| Crystal | Space group | Case | Functional | ²⁷Al CQ [MHz] | Spin-up minus spin-down electron count in the atom's Voronoi cell [electrons] |
|---|---|---|---|---|---|
| wurtzite AlN | P6₃mc | chromium substitutional on aluminum, charge 0, spin 3/2, about Cs symmetry, nucleus: Al with 4 N at 1.88 to 1.89 Å, 3.05 Å from the atom with the most spin | PBEsol on HSE06 geometries | 2.23 | 0.005 |